an In2AsSb(100) slab (P4/nmm) (8.5 Å thick film) was studied in DFT (LDA) (remark: doubtful), where its N(E) within ~0.2 eV of EF equals 0.385 states/eV per atom. Within HISS, a neutral Nb vacancy in Nb3C2 (R-3c) (40-atom cell) is found to have a N(E) within ~0.4 eV of EF of 0.302 states/eV per atom.